DFT results

Cs₂PoSeS (space group Cc) / HSE06 / calculated bandgap energy: 1.47 eV
Cs₃S₄I₉ (space group P2), gap: HSE06, wavelength: 589, thickness: 500 / r2SCAN+rVV10 with independent particles and HSE06's gap, at 589 nm / refractive index at 589 nm (for photon energies below the direct gap): 2.40 / optical birefringence at λ = 589 nm (provided ħω is below the direct bandgap): 0.896
tetradymite-type Hf₂PTe₂ (space group R3̄m) / GGA-PBEsol / lowest principal resistivity ρ_min at 300 K (phonon scattering only): 27.42 μΩ cm / maximum-to-minimum directional resistivity ratio: 2.69 / phonon-limited electrical resistivity at 77 K from the Ziman formula: 6.27 μΩ cm / phonon-limited TCR at 300 K: 0.36 % per K / Drude relaxation time at 300 K: 9.2 fs / ħω_p (PBEsol): 3.92 eV
InY₂Ge₂ (space group P4/mbm) / r2SCAN, from the optical spectrum / ωp,intra: 3.63 eV
scheelite-type sodium pertechnetate / r²SCAN / ε∞: 3.05 / min. optical phonon freq.: 99 cm^-1 / highest optical phonon frequency for q → 0 including the nonanalytic term: 966 cm^-1 / negative-permittivity bandwidth in the 770–1250 cm⁻¹ range: 54 cm^-1
Ni₆NbZr (space group P6̄m2) / r²SCAN / formation energy: -0.35 eV per atom
TlPd (space group P6/mmm) / phonons alone in r2SCAN, at 300 K / r2SCAN electron mean free path at 300 K: 8.9 nm
HgSrCs₂Sb₂ (space group Pmc2₁) / r2SCAN+rVV10 / calculated smallest valence-to-conduction band separation at the same k-point: 0.46 eV
bismuth arsenate (space group I4₁/a) / DD-r2SCANH with spin-orbit coupling / difference between the lowest direct and fundamental band gaps (E_dir − Eg) in DD-r2SCANH: 0.15 eV
TcMg₂LiN₄ (space group Pmn2₁), start: r²SCAN / GW (G0W0 from r2SCAN) / calculated bandgap energy: 3.74 eV
AlRh₄Tm (space group I4/mmm), element: Al / r2SCAN, with a core hole / mean Al 2p3/2 core-level binding energy from core-hole calculations: 71.90 eV / maximum Al 2p3/2 BE difference between sites: 0.00 eV
NbTiB₄ (space group P6/mmm) / r²SCAN / formation energy: -0.95 eV per atom
ReGa4 (space group Im-3m) / GGA-PBEsol / resistivity of a square wire of width 8 nm at 300 K: 80.2 μΩ cm
vanadium antimonate (space group C2/c) / r²SCAN / ε∞: 5.99
ZnI₂·H₂O (space group P2₁) / r²SCAN / crystal density: 3.65 g cm⁻³ / formation energy with respect to competing phases: 29 meV atom⁻¹ / E_coh: 2.76 eV per atom
NbTlOI₄ (space group C2) / derived from perturbation theory for the dielectric response (r2SCAN) / birefringence in the layer plane: 0.596
CuTiZr (space group I4mm) / r2SCAN+rVV10 / formation energy: -0.10 eV per atom
LuGeF₇ (space group P2₁) / r²SCAN / formation energy: -3.43 eV per atom
Al₂ZnSiSe₂ (space group I4̄m2) / r2SCAN+rVV10 / crystal density: 3.67 g cm⁻³ / E_coh: 3.73 eV per atom
CaSr₂Ra (space group P4/mmm) / r²SCAN / volume per atom: 57.1 Å3/atom
ordered Ba₀.₇₅Sr₀.₂₅ (space group Pm3̄m) / r²SCAN / volume per atom: 65.0 Å3/atom
Tl₃SeO₃F (space group R3m) / r2SCAN+rVV10 / formation energy: -1.16 eV per atom
TaThN₃ (space group Pnma) / r2SCAN+rVV10 / electron density-of-states effective mass: 0.39 m₀ / electron effective mass in the lightest direction: 0.23 m₀ / maximum directional electron effective mass: 0.66 m₀ / CB to CB+1 separation ΔE at the CBM k-point: 0.17 eV / hole density-of-states effective mass: 0.61 m₀ / hole effective mass in the lightest direction: 0.28 m₀
P₂S (space group Ama2), temperature: 300 / Boltzmann equation in PET-MAD, on a structure that the potential relaxed and DFT didn't / direction-averaged lattice thermal conductivity at 300 K from the phonon BTE with a machine-learning interatomic potential: 6.63 W/m-K / largest principal value of the lattice thermal conductivity tensor at 300 K (machine learning interatomic potential, phonon BTE): 10.37 W/m-K / lattice thermal conductivity along the least conductive direction at 300 K (BTE, machine-learned potential): 3.88 W/m-K / κL,max/κL,min at 300 K (MLIP, BTE): 2.67 / κL,avg (300 K, isotopically pure, BTE, MLIP): 6.66 W/m-K / mean frequency-normalised phonon linewidth at 300 K from MLIP-based Boltzmann transport: 1.3 %